[LAK + defect scattering theory] Ru (space group P63/mmc), Mo on Ru's site: average residual resistivity per at.% over crystal directions, dilute limit = 1.35 μΩ cm per at.%
[DFT-PBEsol] monoclinic hafnium oxide (space group P2₁/c, No. 14), B replacing Hf, -1 charge state, B relaxes to an interstitial-like position next to the vacated site: on-site spring constant k_min of boron in the most compliant direction = 14.8 eV/Å², on-site force constant of B along the intermediate principal axis = 38.8 eV/Å², maximum principal value of the onsite force-constant tensor Φii of the boron atom = 52.1 eV/Å²
[r²SCAN+rVV10] GaF₃ bulk phase (space group R-3c), etch reaction GaF3(s) + 3 HCl(g) → GaCl3(g) + 3 HF(g): overall ΔE per removed atom = 1.78 eV
[rev-vdW-DF2] S-for-W substitution in a suspended 2H Janus WSSe monolayer: stable defect charge q (EF = midgap) = 0.00 e
[harmonic transition-state theory on rev-vdW-DF2] CH₂CHCH₂* dissociation to CH₂CHCH* + H* on Si-terminated IrSi(011) (cell axes ordered b < a < c) (remark: this method missed its lab check on barriers): log10 of the forward rate constant in s⁻¹ at 200 °C = 2.3, log10 of the forward rate constant in s⁻¹ at 300 °C = 4.2, log10 of the forward rate constant in s⁻¹ at 400 °C = 5.5, 300 °C reverse rate constant per site at unit coverages, log10(k/s⁻¹) = 4.7
[rev-vdW-DF2] Mo(NH₂)(CO)* → Mo(CO)* + NH₂* on the Mo/N-terminated β-Mo₂N(001) surface (remark: this method missed its lab check): Ea from the adsorbed reactant = 1.03 eV
[rev-vdW-DF2//r²SCAN+rVV10] a-SiO₂ with a surface OH coverage of 4.1 per nm², reaction O-H* + Hf(MeCp)2Me(OMe) → O-Hf(MeCp)2Me* + MeOH (Hf(MeCp)2Me(OMe) = methoxo(methyl)bis(methylcyclopentadienyl)hafnium) at a full inhibitor layer of (dimethylamino)trimethylsilane (bound by SiMe3(NMe2) + H* → SiC3H9* + C2H7N; 2.8 per nm²), supercell area of 1.45 nm² (remark: not checked against measurements; one patch of a glass that a learned potential made; the slab has a lower form): reaction energy from the separated reactants to the separated products = 1.91 eV
[a collision-limit estimate on PBE0-D3(BJ)] gas-phase reaction AlF3(PH3) → AlF3 + PH3 (remark: not checked against measurements): maximum possible log10 k∞ at 200 °C, k∞ in s⁻¹ = 7.1, maximum possible log10 k∞ at 300 °C, k∞ in s⁻¹ = 8.8, maximum possible log10 k∞ at 400 °C, k∞ in s⁻¹ = 10.0
[transition-state theory on r²SCAN+rVV10] clean molybdenum (110) surface, reaction [C4H9S]* + AlEt3 → Et* + [C4H9S]AlEt2 (AlEt3 = triethylaluminium) at a full inhibitor layer of butanethiol (bound by BuSH → C4H9S* + ½ H2; 5.9 per nm²), less one molecule per cell,, cell footprint 1.54 nm², gas pressure set to 10 Pa (remark: not checked against measurements; a higher saddle may lie on the way; from a constrained structure, not a true saddle; the top may be a constrained point on the way into the layer; with estimated vibrations): log10 of the first-order pre-exponential factor for reaction of the adsorbed species in s⁻¹ at 250 °C = 10.7, log10 k_fwd (k_fwd in s⁻¹, adsorbed reactant) at 250 °C = -7.7
[DFT (r2SCAN)] La5RuPb3 (space group P63/mcm), r2SCAN structure: ballistic conductance per unit area across the (0001) plane = 0.286 ×10¹⁵ S/m², ballistic conductance per unit area across the (10-10) plane = 0.139 ×10¹⁵ S/m², ballistic conductance per unit area across the (11-20) plane = 0.140 ×10¹⁵ S/m², ballistic conductance per unit area across the (10-11) plane = 0.232 ×10¹⁵ S/m²
[PBE0-D3(BJ)] gas-phase reaction InCl2(OSiH3) → InCl2 + OSiH3: In-L bond length in the reactant (L = leaving ligand, bound through O) = 1.952 angstrom, total Wiberg-Mayer bond order to the leaving ligand = 0.76, compliance-based force constant of the bond that breaks = 321 N/m, QTAIM charge of the leaving ligand in the reactant = -0.63 e, electronic dissociation energy to unrelaxed fragments = 353 kJ/mol
[transition-state theory on r²SCAN+rVV10] pristine (100) surface of TiN, reaction Ru(EtCp)(dmpd) → Ru(EtCp)* + dmpd* (Ru(EtCp)(dmpd) = (2,4-dimethylpentadienyl)(ethylcyclopentadienyl)ruthenium) at a full inhibitor layer of trimethoxy(propyl)silane (bound by Si(nPr)(OMe)3 → SiC5H13O2* + CH3O*; 1.7 per nm²), cell footprint 1.78 nm², gas pressure set to 10 Pa (remark: not checked against measurements; a structure isn't fully relaxed; from a constrained structure, not a true saddle; its electronic state is in doubt; with estimated vibrations): log10 of the first-order pre-exponential factor for reaction of the adsorbed species in s⁻¹ at 250 °C = 13.6, log10 k_fwd (k_fwd in s⁻¹, adsorbed reactant) at 250 °C = -35.8